DFT results

harmonic transition-state theory on optB88-vdW//rev-vdW-DF2 run on the reaction AlO* → Al* + O* on Ru(0001) (remark: the same calculation in rev-vdW-DF2 missed its lab check on barriers) finished: decadic logarithm of the forward rate coefficient in s⁻¹ at 200 °C = 8.4, decadic logarithm of the forward rate coefficient in s⁻¹ at 300 °C = 9.1, decadic logarithm of the forward rate coefficient in s⁻¹ at 400 °C = 9.6, log10 kb (s⁻¹ per site, unit coverages) at 300 °C = 8.4
harmonic transition-state theory on RPBE//rev-vdW-DF2 run on the reaction H2O* + O* → 2 OH* on Si-terminated PtSi(011) (axes b < a < c) (remark: the surface itself rearranges) finished: log10 k_fwd (s⁻¹ per site, unit coverages) at 200 °C = 12.8, log10 k_fwd (s⁻¹ per site, unit coverages) at 300 °C = 12.8, log10 k_fwd (s⁻¹ per site, unit coverages) at 400 °C = 12.7
harmonic transition-state theory on r²SCAN+rVV10//rev-vdW-DF2 run on the reaction Al(N(CH3)2)2I* → Al(N(CH3)2)I* + N(CH3)2* on Al-terminated θ-CuAl2(001) (remark: the same calculation in rev-vdW-DF2 missed its lab check on barriers) finished: decadic logarithm of the forward rate coefficient in s⁻¹ at 200 °C = 1.6, decadic logarithm of the forward rate coefficient in s⁻¹ at 300 °C = 3.8, decadic logarithm of the forward rate coefficient in s⁻¹ at 400 °C = 5.2, log10 kb (s⁻¹ per site, unit coverages) at 300 °C = 4.0, reactive sticking coefficient at 300 °C (log10) = 0.0
harmonic transition-state theory on RPBE//rev-vdW-DF2 run on dissociation of adsorbed Al(CH₃)Br into adsorbed Al(CH₃) and Br on Mo(110) (remark: a bond is so stretched that an adsorbate may be little more than its pieces) finished: decadic logarithm of the forward rate coefficient in s⁻¹ at 200 °C = 12.3, decadic logarithm of the forward rate coefficient in s⁻¹ at 300 °C = 12.3, decadic logarithm of the forward rate coefficient in s⁻¹ at 400 °C = 12.3